{"formula": "Hf2CN", "sg": "R-3m", "xc": "DFT (LDA)", "mean density of states in a window of roughly ±0.2 eV centred on EF [states/eV per atom]": 0.222, "average Fermi velocity [10⁵ m/s]": 9.176}
{"formula": "HfZrTi2Si4", "sg": "Pmmm", "xc": "PBE+rVV10L", "mean density of states in a window of roughly ±0.2 eV centred on EF [states/eV per atom]": 0.546}
{"formula": "barium iron hafnium oxide (BaFe₂HfO₆)", "sg": "#123", "xc": "DFT (PBE)", "mean density of states in a window of roughly ±0.2 eV centred on EF [states/eV per atom]": 0.588, "spin polarization P close to the Fermi level [%]": -64.70, "polycrystalline shear modulus in the Voigt-Reuss-Hill approximation [GPa]": 60.03, "Young's modulus (Voigt–Reuss–Hill average) [GPa]": 159.2, "c11 [GPa]": 206.9, "c12 [GPa]": 169.5}
{"formula": "neodymium dioxide (NdO₂)", "sg": "#225", "case": "at 4 GPa", "xc": "DFT (PBEsol)", "mean density of states in a window of roughly ±0.2 eV centred on EF [states/eV per atom]": 2.924, "average Fermi velocity [10⁵ m/s]": 0.374, "spin polarization P close to the Fermi level [%]": 100, "highest spin moment of any atom [Bohr magnetons]": 2.251}
{"formula": "intermetallic MoTaW₂", "sg": "#123", "xc": "DFT (PBEsol)", "mean density of states in a window of roughly ±0.2 eV centred on EF [states/eV per atom]": 0.378, "average Fermi velocity [10⁵ m/s]": 7.875, "polycrystalline shear modulus in the Voigt-Reuss-Hill approximation [GPa]": 127.3, "Young's modulus (Voigt–Reuss–Hill average) [GPa]": 332.5, "c11 [GPa]": 449.4, "c12 [GPa]": 223.2}
{"formula": "Pd₆GeSi₂", "sg": "#174", "case": "-0.75% uniaxial strain along [0001]", "xc": "DFT (PBE)", "mean density of states in a window of roughly ±0.2 eV centred on EF [states/eV per atom]": 0.221, "E_strain [meV per atom]": 0.185, "uniaxial stress (+ tensile, − compressive) [GPa]": -0.498}
{"formula": "CuGaSeTe", "sg": "#123", "xc": "DFT (r2SCAN)", "mean density of states in a window of roughly ±0.2 eV centred on EF [states/eV per atom]": 0.408, "average Fermi velocity [10⁵ m/s]": 7.372}
{"formula": "tungsten chromium telluride (WCrTe₄)", "sg": "#187", "xc": "rev-vdW-DF2", "remark": "doubtful: the run may have ended in a false, metastable or unconverged electronic or spin state", "mean density of states in a window of roughly ±0.2 eV centred on EF [states/eV per atom]": 0.409, "spin polarization P close to the Fermi level [%]": 68.27, "highest spin moment of any atom [Bohr magnetons]": 2.291}
{"formula": "intermetallic LuCuSn", "sg": "#186", "case": "+1.6% biaxial strain in the (10-10) plane, other dimensions held", "xc": "DFT (r2SCAN)", "mean density of states in a window of roughly ±0.2 eV centred on EF [states/eV per atom]": 0.130, "E_strain [meV per atom]": 5.623, "⟨σ∥⟩ (tension positive) [GPa]": 3.080}
{"formula": "intermetallic TiRu₂Ag", "sg": "#123", "xc": "optB86b-vdW", "mean density of states in a window of roughly ±0.2 eV centred on EF [states/eV per atom]": 1.161, "average Fermi velocity [10⁵ m/s]": 3.112}
{"formula": "intermetallic InAl₂", "sg": "#63", "xc": "DFT (PBE)", "mean density of states in a window of roughly ±0.2 eV centred on EF [states/eV per atom]": 0.436}
{"formula": "Ti₃Ir₃GeSi₂", "sg": "#189", "xc": "DFT (PBEsol)", "mean density of states in a window of roughly ±0.2 eV centred on EF [states/eV per atom]": 0.702}
{"formula": "intermetallic Zr₂Ta₂WRe", "sg": "#12", "xc": "WC", "mean density of states in a window of roughly ±0.2 eV centred on EF [states/eV per atom]": 0.614}
{"formula": "VTi₃Si₃Ge", "sg": "#6", "xc": "DFT (LDA)", "mean density of states in a window of roughly ±0.2 eV centred on EF [states/eV per atom]": 0.523}
{"formula": "ordered Hf₀.₅Zr₀.₅N", "sg": "#123", "case": "-1% uniaxial strain along [110]", "xc": "DFT (LDA)", "mean density of states in a window of roughly ±0.2 eV centred on EF [states/eV per atom]": 0.316, "average Fermi velocity [10⁵ m/s]": 9.899}
{"formula": "tungsten titanium silicide (WTi₃Si₄)", "sg": "#6", "case": "at 7.5 GPa", "xc": "DFT (r2SCAN)", "mean density of states in a window of roughly ±0.2 eV centred on EF [states/eV per atom]": 0.495}
{"formula": "intermetallic TaW", "sg": "#65", "xc": "PBEsol+SOC", "mean density of states in a window of roughly ±0.2 eV centred on EF [states/eV per atom]": 0.762, "average Fermi velocity [10⁵ m/s]": 6.207}
{"formula": "strontium niobium titanium oxide (Sr₂NbTiO₆)", "sg": "#87", "xc": "PBEsol+U", "mean density of states in a window of roughly ±0.2 eV centred on EF [states/eV per atom]": 0.216}
{"formula": "ruthenium niobium vanadium nitride (Ru₂NbVN₄)", "sg": "#8", "case": "+1.2% biaxial strain in the (001) plane", "xc": "DFT (r2SCAN)", "mean density of states in a window of roughly ±0.2 eV centred on EF [states/eV per atom]": 0.506, "E_strain [meV per atom]": 3.830, "⟨σ∥⟩ (tension positive) [GPa]": 5.020}
{"formula": "intermetallic Au₅Sn", "sg": "#155", "case": "-1% uniaxial strain along [11-20]", "xc": "RPBE", "mean density of states in a window of roughly ±0.2 eV centred on EF [states/eV per atom]": 0.278}
{"formula": "intermetallic Fe₂Co₃Pt₃", "sg": "#166", "xc": "WC", "mean density of states in a window of roughly ±0.2 eV centred on EF [states/eV per atom]": 0.984, "spin polarization P close to the Fermi level [%]": -65.38, "highest spin moment of any atom [Bohr magnetons]": 2.843}
{"formula": "intermetallic LaHg₂", "sg": "#191", "xc": "DFT (PBEsol)", "mean density of states in a window of roughly ±0.2 eV centred on EF [states/eV per atom]": 0.660, "ħω_p (directional average) [eV]": 5.053, "Drude plasma frequency for light polarized in the basal plane [eV]": 4.293, "unscreened plasma frequency along c [eV]": 6.304, "product of resistivity and electron mean free path, averaged over directions [10⁻¹⁶ Ω m²]": 12.14, "ρ0λ within the basal plane [10⁻¹⁶ Ω m²]": 17.15}
{"formula": "intermetallic IrCo", "sg": "#194", "xc": "DFT (PBE)", "remark": "not the ground state", "mean density of states in a window of roughly ±0.2 eV centred on EF [states/eV per atom]": 1.401, "average Fermi velocity [10⁵ m/s]": 3.132, "spin polarization P close to the Fermi level [%]": -14.57, "highest spin moment of any atom [Bohr magnetons]": 1.530}
{"formula": "CrHfCN", "sg": "#123", "xc": "DFT (PBE)", "mean density of states in a window of roughly ±0.2 eV centred on EF [states/eV per atom]": 0.421, "average Fermi velocity [10⁵ m/s]": 4.144, "spin polarization P close to the Fermi level [%]": 46.12, "highest spin moment of any atom [Bohr magnetons]": 2.364}